First-principles data

PBEsol predicts that a B1 neptunium monoantimonide(001) slab (15.3 Å thick layer) has a magnetization M of 1.97 μB/atom.

PBEsol+SOC gives the (10-10) surface of CoAgAl2 [P-3m1] (9.8 Å film) a magnetization M of 0.10 μB/atom.

HSE06 predicts that a tetragonal CoLaBC(100) slab [P4/nmm] (9.3 Å thick layer) (remark: doubtful: the cells may be in different spin or electronic states, so their differences needn't come from the stated change) has a magnetization M of 0.35 μB/atom.

HSE06 predicts that cubic Fe9S8 [Fm-3m] has a magnetization M of 1.51 μB/atom.

PBEsol+SOC predicts that the (100) surface of BaMnP [P4/nmm] (3.8 Å film) has a magnetization M of 0.80 μB/atom.

HSE12s predicts that a tetragonal Ni8Sb(101) slab [I4/mmm] (12.9 Å thick layer) has a magnetization M of 0.80 μB/atom.

PBEsol predicts that a hexagonal CoMnGe(10-10) slab [P-62m] (15.8 Å thick layer) has a magnetization M of 1.31 μB/atom.

r2SCAN predicts that orthorhombic NiMnGe [Cmcm] has a magnetization M of 1.29 μB/atom.

PBEsol predicts that orthorhombic Pt6Fe2V [Fmmm] (remark: doubtful) has a magnetization M of 0.59 μB/atom.

r2SCAN gives monoclinic Mn2HfMg3N6 [C2/m] (remark: not the ground state) a magnetization M of 0.50 μB/atom.

rVV10 gives Cr3CoTe4Br4 [P1] a magnetization M of 0.75 μB/atom.

HISS predicts that an orthorhombic iridium(IV) fluoride(100) slab [Fdd2] (7.0 Å thick layer) has a magnetization M of 0.47 μB/atom.

r2SCAN predicts that an orthorhombic NiCo4(001) slab [Immm] (12.2 Å thick layer) has a magnetization M of 1.59 μB/atom.

HSE06 predicts that the (10-10) surface of CrNi5 [P-62m] (3.7 Å film) has a magnetization M of 1.35 μB/atom.

HSE06 gives tetragonal Fe2TmSi2 [I4/mmm] a magnetization M of 0.79 μB/atom.

LDA gives UBi [Fm-3m] a magnetization M of 1.32 μB/atom.

PBEsol predicts that the (100) surface of BaMoFeP2 [I-4m2] (7.7 Å film) has a magnetization M of 0.34 μB/atom.

vdW-DF gives cubic RhFe2Ti [F-43m] a magnetization M of 1.17 μB/atom.

r2SCAN predicts that cubic Co6Ti2B [Fm-3m] (remark: doubtful) has a magnetization M of 0.32 μB/atom.

LDA+U predicts that the (100) surface of Rb2NaMnF6 [I4/mmm] (11.7 Å film) has a magnetization M of 0.40 μB/atom.

r2SCAN+rVV10 gives the (11-20) surface of Co5Cu2 [R-3m] (3.7 Å film) a magnetization M of 1.40 μB/atom.

LDA gives a trigonal Cu3Ag2Co(10-10) slab [P-3m1] (9.2 Å thick layer) a magnetization M of 0.00 μB/atom.

OFR2 gives Hf2FeNi6 [C2/m] a magnetization M of 0.37 μB/atom.

PBEsol predicts that an orthorhombic Zn2NiPd3(010) slab [Cmmm] (6.3 Å thick layer) has a magnetization M of 0.09 μB/atom.

r2SCAN+rVV10 gives a rhombohedral AlCu5Co(11-20) slab [R3m] (5.1 Å thick layer) a magnetization M of 0.28 μB/atom.

HSE06 gives tetragonal CmCdO2 [P4/mmm] a magnetization M of 1.77 μB/atom.

HSE06 gives a (110) thin film of HgGd (film thickness ~13 Å) a magnetization M of 3.95 μB/atom.

r2SCAN+rVV10 predicts that the (11-20) surface of RbLiRuF6 [P312] (7.9 Å film) has a magnetization M of 0.37 μB/atom.

PBEsol+SOC predicts that trigonal Ni2Co3Rh [P3m1] has a magnetization M of 1.12 μB/atom.

PBEsol gives the (100) surface of Ba2Fe2OSe2F2 [I4/mmm] (6.2 Å film) a magnetization M of 0.75 μB/atom.

OFR2 predicts that Mo3WCr2Pd2N2 [Fmmm] has a magnetization M of 0.24 μB/atom.

r2SCAN gives a monoclinic Al2Ga2Mn3(100) slab [C2/m] (12.1 Å thick layer) a magnetization M of 1.30 μB/atom.